1. marinite Li2Mn(SO4)2 (100) surface, O (out of SO) termination above S (out of SO) and O: r2SCAN+U Δz of surface O (positive away from the slab center) -0.01 Å
2. Y6IrI10 (001) surface in P-1, I termination above I and I: r2SCAN+rVV10 Δz of surface I (positive away from the slab center) -0.03 Å
3. Hf2Ti3N4 (10-10) surface in P-3m1, Hf (out of HfTiN) termination above TiN (out of HfTiN) and TiN2: r2SCAN meta-GGA Δz of surface Hf (positive away from the slab center) -0.13 Å
4. ThCr2Si2-type SrPd2Sb2 (001) surface in I4/mmm, a half-occupied layer of Sr termination above Sb: r2SCAN meta-GGA Δz of surface Sr (positive away from the slab center) -0.49 Å
5. Ba2HgS3 in Pnma, (101) surface, ending in Ba over S, S and S: r2SCAN+rVV10 Δz of surface Ba (positive away from the slab center) -0.43 Å
6. NaMo3Se3 (11-20) surface in P6_3/m, Se (out of MoSe) termination above Se, Mo (out of MoSe) and Mo: r2SCAN meta-GGA Δz of surface Se (positive away from the slab center) -0.01 Å
7. Sr2PbO4 in Pbam, (101) surface, ending in O over O: r2SCAN meta-GGA Δz of surface O (positive away from the slab center) -0.61 Å
8. Sr2ZrTiO6 (100) surface in I4/m, O termination above O and Sr2ZrTiO2: r2SCAN meta-GGA Δz of surface O (positive away from the slab center) -0.20 Å
9. HfTi2Pt4Sb4 in I-42m, (101) surface, ending in half a plane of Sb over Pt: r2SCAN meta-GGA Δz of surface Sb (positive away from the slab center) -0.18 Å
10. BaNi(SO4)2 in C2/m, (11-1) surface, ending in half a plane of BaO2 over SO: r2SCAN+U Δz of surface Ba (positive away from the slab center) -0.36 Å
11. ZrVAl (001) surface in Imma, a half-occupied layer of V termination above Zr: r2SCAN meta-GGA Δz of surface V (positive away from the slab center) -0.16 Å
12. CoCr2Se4 (20-1) surface in C2/m, Se termination above Cr: r2SCAN meta-GGA Δz of surface Se (positive away from the slab center) 0.02 Å
13. BiAsSe in Pnma, (210) surface, ending in BiAsSe over BiAsSe: r2SCAN+rVV10 Δz of surface Se (positive away from the slab center) 0.10 Å, Δz of surface As (positive away from the slab center) 0.09 Å, Δz of surface Bi (positive away from the slab center) 0.12 Å
14. Zn2P2Se6 in R-3, (10-11) surface, ending in Se over Zn: r2SCAN+rVV10 Δz of surface Se (positive away from the slab center) 0.07 Å
15. YCoSi2 (110) surface in Cmcm, Y termination above Si: r2SCAN meta-GGA Δz of surface Y (positive away from the slab center) -0.26 Å
16. Li4Ba3Bi4 in Immm, (011) surface, ending in LiBa over Bi: r2SCAN+rVV10 Δz of surface Li (positive away from the slab center) -0.26 Å, Δz of surface Ba (positive away from the slab center) -0.01 Å
17. Ti2Ge (10-10) surface in P-62m, Ti termination above Ge, Ti and Ti2Ge: r2SCAN meta-GGA Δz of surface Ti (positive away from the slab center) -0.25 Å
18. Gd2CoGe2 (001) surface in C2/m, Gd termination above Ge: r2SCAN meta-GGA Δz of surface Gd (positive away from the slab center) -0.04 Å
19. Mg2In3Sn3 in Pmmm, (001) surface, ending in half a plane of Sn over MgIn: r2SCAN meta-GGA Δz of surface Sn (positive away from the slab center) -0.08 Å
20. NbF4 (001) surface in I4/mmm, F termination above NbF2: r2SCAN+rVV10 Δz of surface F (positive away from the slab center) -0.01 Å
21. Zr5Sb3P (10-11) surface in P6_3/mcm, a half-occupied layer of Zr2P termination above ZrSb, ZrSb, ZrSb, Zr2P and Sb: r2SCAN meta-GGA Δz of surface Zr (positive away from the slab center) -0.38 Å, Δz of surface P (positive away from the slab center) 0.30 Å
22. D019 Mn3Ga in P63/mmc, (10-10) surface, ending in MnGa over 2 Mn: r2SCAN meta-GGA Δz of surface Mn (positive away from the slab center) -0.03 Å, Δz of surface Ga (positive away from the slab center) -0.07 Å
23. CeNiGe2 in Cmcm, (131) surface, ending in Ni over Ge: r2SCAN meta-GGA Δz of surface Ni (positive away from the slab center) -0.61 Å
24. paratellurite (TeO2), (101)-oriented surface, Te termination above O: r2SCAN meta-GGA Δz of surface Te (positive away from the slab center) -0.17 Å
25. AlB2-type MgB2 (10-11) surface in P6/mmm, B termination above Mg: r2SCAN meta-GGA Δz of surface B (positive away from the slab center) -0.14 Å
26. 2H-GaSb (21-30) surface, GaSb termination above GaSb: r2SCAN+rVV10 Δz of surface Ga (positive away from the slab center) -0.60 Å, Δz of surface Sb (positive away from the slab center) 0.23 Å
27. Heusler YAu2In (111) surface in Fm-3m, a half-occupied layer of In termination above Au: r2SCAN meta-GGA Δz of surface In (positive away from the slab center) -0.26 Å
28. BaSm2CoO5 (011) surface in Immm, a half-occupied layer of Ba termination above O: r2SCAN+U Δz of surface Ba (positive away from the slab center) -0.27 Å
29. BaAu2Al in Pnma, (101) surface, ending in Au over Ba and Au: r2SCAN meta-GGA Δz of surface Au (positive away from the slab center) -0.23 Å
30. Mo5Ge3 (101) surface in I4/mcm, Mo termination above Ge: r2SCAN meta-GGA Δz of surface Mo (positive away from the slab center) -0.39 Å
31. C20H22CdN8O6 (012) surface in P-1, H (out of CH) termination above H (out of CNH), C (out of C2N), H (out of CH), H, N (out of O2NH), H, C (out of CH), C, H (out of CH), H, O2H (out of O2NH), H, C (out of CH), CN (out of C2N), CN (out of CNH), CO, C, NH, C (out of CH) and CdC2H2: r2SCAN+rVV10 Δz of surface H (positive away from the slab center) 0.04 Å
32. Al3O3N (100) surface in Pnma, a half-occupied layer of AlON termination above Al2O2, AlON and Al2O2: r2SCAN meta-GGA Δz of surface N (positive away from the slab center) 0.01 Å, Δz of surface Al (positive away from the slab center) -0.20 Å, Δz of surface O (positive away from the slab center) -0.03 Å